Task: estimate the hybrid DFT (HSE06) result for ZnGaAlS3O (space group P1, triclinic).
Answer: mean O–neighbor distance (3 nearest neighbors) 1.898 angstrom

Task: estimate the hybrid DFT (HSE06) result for MgGa2SiN4 (space group Pmm2, orthorhombic).
Answer: calculated smallest direct gap 2.950 eV

Task: estimate the DFT (r2SCAN) result for Na2PbS2 (space group P-3m1, trigonal).
Answer: hole effective mass (harmonic mean over directions) 1.001 mₑ

Q: What does HSEsol give for YScSi (space group P4/nmm, tetragonal)?
A: The cell volume per atom is 22 Å³ per atom.

Q: What does DFT (r2SCAN) give for Bi2Se2Te (space group Immm, orthorhombic)?
A: The ΔEf is -0.3 eV per atom.
As measured, Bi2Se2Te (R-3m) has a formation enthalpy of -0.265 eV/atom.

Task: estimate the DFT (r2SCAN) result for Ba2SrMn2O8 (space group R-3m) (-0.75% biaxial strain in the (0001) plane).
Answer: lowest ω_opt(Γ) (< 0 if imaginary) -55.57 cm-1

Q: What does optB86b-vdW give for CuPdAg4 (space group C2/m, monoclinic)?
A: The DOS within ~0.2 eV of EF is 0.306 states/eV per atom.

Task: estimate the TM result for Fe8Co2GaSn (space group I4/mmm, tetragonal).
Answer: DOS within ~0.4 eV of EF 0.761 states/eV per atom, spin polarisation in the vicinity of the Fermi level -46.21 % and maximum atom-resolved spin moment 2.702 Bohr magnetons